Simulation summary

| Formula | Method | Remark | Result |
|---|---|---|---|
| a single Au adatom at a B step (with a triangular microfacet) of Hf(0001) | transition-state theory on RPBE with PBEsol's prefactor | the same calculation in r2SCAN+rVV10 missed its lab check on barriers | single-path rate of terrace migration by hopping at 25 °C 1e+09 s⁻¹; single-path rate of terrace migration by hopping at 100 °C 4.3e+09 s⁻¹; single-path rate of terrace migration by hopping at 250 °C 2.2e+10 s⁻¹; single-path rate of terrace migration by hopping at 400 °C 5.5e+10 s⁻¹ |
| a single Au adatom at a B step (with a triangular microfacet) of Ir(111) | transition-state theory on RPBE with r2SCAN+rVV10's prefactor | the same calculation in r2SCAN+rVV10 missed its lab check on barriers; only a scale, as the barrier is under 3 kT | single-path rate of terrace migration by hopping at 400 °C 1.2e+11 s⁻¹ |
| a single Au adatom at an A step (with a square microfacet) of Pd(111) | transition-state theory on PBEsol | the same calculation in r2SCAN+rVV10 missed its lab check on barriers | single-path rate of terrace migration by hopping at 25 °C 9.1e+09 s⁻¹; single-path rate of terrace migration by hopping at 100 °C 2.4e+10 s⁻¹ |
| isolated Sb atom adsorbed at the B-type ledge of Ru(0001) (triangular microfacet geometry) | transition-state theory on r2SCAN+rVV10 with PBEsol's prefactor | this method missed its lab check on barriers; the slab's magnetism may be an artefact | single-path rate of terrace migration by hopping at 25 °C 1.2e+08 s⁻¹; single-path rate of terrace migration by hopping at 100 °C 8.2e+08 s⁻¹; single-path rate of terrace migration by hopping at 250 °C 7.5e+09 s⁻¹; single-path rate of terrace migration by hopping at 400 °C 2.5e+10 s⁻¹ |